First-principles data

At the transition-state theory on ωB97M-V//r2SCAN+rVV10 level, the reaction Si-H* + Hf(MeCp)2Me(OMe) → Si-OMe* + HfH(MeCp)2Me (Hf(MeCp)2Me(OMe) = methoxo(methyl)bis(methylcyclopentadienyl)hafnium) on hydrogen-terminated 4H-SiC(0001) surface with one H bonded to each topmost Si (supercell area 0.98 nm², p<sub>gas</sub> = 10 Pa) (remark: r2SCAN+rVV10 missed its lab check on sticking probabilities; a lower path may exist; on the hexagonally stacked one of this polytype's two terraces; with estimated vibrations) shows a base-10 logarithm of the unimolecular rate constant from the adsorbed state in s⁻¹ at 250 °C of -15.1. According to r2SCAN+rVV10, the reaction Ru(tmm)(CO)3 → C7H5O3Ru* + H* (by C-H scission; Ru(tmm)(CO)3 = tricarbonyl(trimethylenemethane)ruthenium) at a full inhibitor layer of ethanol (bound by EtOH + OH* → C2H5O* + H2O; 5.7 per nm²) on Co native oxide surface model: wurtzite CoO(0001), 5.7 OH/nm², all bridging (surface cell area 1.40 nm²) (remark: not checked against measurements; an unconfirmed saddle; the inhibitors move aside, over an unknown barrier) has a transition-state energy relative to the separated reactants of 2.44 eV, an E<sub>TS</sub> − E<sub>IS</sub>, with the adsorbed state as initial state (IS) of 2.82 eV and a ΔE<sub>TS</sub> = E<sub>TS</sub>(with inhibitor) − E<sub>TS</sub>(without inhibitor), best site on each surface of 2.21 eV.